At the DFT-r2SCAN level, Ca4YAu5 (space group P4/mmm, No. 123) shows a bulk modulus B0 of 60 GPa.